Compound; Space group; System; Theory; Ionization potential [eV]
BaAl4Sb2O12(100) surface; I4/m; top layer a half layer of Ba, then 2 O, from the bulk band edges; r²SCAN; 6.54